DFT results

r2SCAN with HSE06 band edges run on monoclinic ZrO2 [P21/c, #14], Mo in an interstitial position (Mo_{i}), in the growth that favours it most, with chemical potentials relative to the elements of 0 eV for Mo (remark: a lower state may be missing; not checked against measurements) finished: formation energy with Fermi level at valence band top (charge +2) = -2.13 eV, formation energy with Fermi level at valence band top (charge +1) = 1.24 eV, formation energy with Fermi level at valence band top (charge 0) = 5.34 eV
harmonic transition-state theory on optB88-vdW//rev-vdW-DF2 run on the reaction SiClOC(CH3)(CHC(CH3)(O))* → SiOC(CH3)(CHC(CH3)(O))* + Cl* on Ni/Si-terminated NiSi(010) (axes b < a < c) (remark: the same calculation in rev-vdW-DF2 missed its lab check on barriers) finished: log10 of the forward rate constant in s⁻¹ (200 °C) = 5.9, log10 of the forward rate constant in s⁻¹ (300 °C) = 7.2, log10 of the forward rate constant in s⁻¹ (400 °C) = 8.1, log10 of the backward rate constant in s⁻¹ (300 °C, per site at unit coverages) = 8.0
RPBE on rescaled r2SCAN geometries run on MoP [P-6m2, #187], H bound to the Mo vacancy (remark: not checked against measurements) finished: log10 of the vacancies per host atom needed to trap half of the H (100 °C) = -7.6, log10 of the vacancies per host atom needed to trap half of the H (400 °C) = -4.6, log10 of the vacancies per host atom needed to trap half of the H (800 °C) = -3.2
RPBE on r2SCAN+rVV10 geometries run on one Pt adatom on freestanding intact graphene with the in-plane lattice expanded by 6% biaxially (remark: the same calculation in r2SCAN+rVV10 missed its lab check) finished: binding energy (at its deepest site, against the free atom, positive if bound) = 1.52 eV, energy relative to the free atom (at the transition state for passing through) = 3.60 eV
HSE06 run on zircon-type ZrSiO4, Ir at the Zr position (Ir_{Zr}) (remark: a further charge may be stable) finished: highest stable charge = 2 e, lowest stable charge = -3 e
ωB97M-V/SMD//B3LYP-D4 run on the aqueous oxidation of the Si-Si bond of Si(OH)3-SiH3 (a cluster model of silicon) by H2O2 with NH3, 3 further explicit waters, etchant at 1 mol/L, its parts already together, multistep oxidation (remark: this method missed its lab check; the change with temperature is unreliable) finished: Gibbs energy barrier at 80 °C (largest rise from the reactants or any minimum reached first) = 67.1 kJ/mol, log10 of the Eyring rate per bond in s⁻¹ (80 °C, 1 mol/L of preassociated etchant) = 2.9
ωB97M-V//ωB97X-D3(BJ) run on reactant adduct of the vapor-phase abstraction step ScCl3 + SiCl3 → ScCl2 + SiCl4, doublet (remark: not checked against measurements) finished: enthalpy at 298 K relative to the separated reactants = -67.4 kJ/mol
r2SCAN on r2SCAN+rVV10 geometries run on substrate-free Hf0.5Zr0.5O2 film 6 cation layers thick, cut parallel to the (101) plane of the tetragonal P42/nmc crystal, indexed on a 3.6 × 3.6 × 5.2 Å cell, Hf and Zr in alternate planes, bare, doped with 1 Si for Hf per 45 Å² cell, dopants in the middle layers (remark: not checked against measurements) finished: solution energy (taking up α-cristobalite and giving off monoclinic HfO2) = 0.821 eV per Si, magnitude of the change on doping in the vacuum-level step = 0.08 eV